First-principles data

When the band of the Si-O stretch of O bonded to Mo and Si (mixed with the Mo-O stretch of O bonded to Mo and Si; motion of the slab's own bonds; one mode per cell) at the reacting site after the step O-H* + MoOCl4 → O-MoOCl3* + HCl on α-cristobalite SiO2(101) with 4.9 single silanols per nm² (1.6 nm² cell) is calculated with r2SCAN+rVV10 (remark: the product may have lower forms), the average interatomic distance in the bonds that stretch is 1.656 Å, the bond-parallel Cartesian force constant k∥ between the two bonded atoms is 16.0 eV/Å² and the weight of the assigned motion in the band is 28 %.
When the band of the Mo-Cl stretch of Cl bonded to Mo (mixed with the wag of NH2 bonded to Si; 2 modes per cell) at the reacting site after the step N-H* + MoO2Cl2 → N-MoO2Cl* + HCl on 2×1-reconstructed (100) face of silicon with each row consisting of identically oriented NH2–Si–Si–H dimers (slab model with a cell area of 1.2 nm²) is calculated with r2SCAN+rVV10 (remark: the product may have lower forms), the average interatomic distance in the bonds that stretch is 2.282 Å, the bond-parallel Cartesian force constant k∥ between the two bonded atoms is 14.8 eV/Å² and the weight of the assigned motion in the band is 35 %.